According to RPBE on r2SCAN geometries, Nb on Pt's site at the coherent twin boundary on (111) in Pt (Fm-3m) (remark: not checked against measurements; the reference site may not be converged) has an E_seg at the site nearest the fault plane, negative for binding of -0.044 eV.
At the r2SCAN+rVV10 on rescaled rev-vdW-DF2 geometries level, Nb in place of one Ti atom 2.2 Å below the TiN(100) surface (remark: the same calculation in rev-vdW-DF2 missed its lab check on pure metals; run without spin, though it may be magnetic; reference state: run without spin, though it may be magnetic) shows a ΔE_seg (this site minus the equivalent site at 4.2 Å depth) of -0.03 eV.
According to BEEF-vdW on rescaled rev-vdW-DF2 geometries, a single W-for-Ni substitution 1.4 Å under the terminating Al plane of NiAl(100) (remark: the same calculation in rev-vdW-DF2 missed its lab check on pure metals) has a ΔE_seg (this site minus the equivalent site at 4.3 Å depth) of -0.78 eV.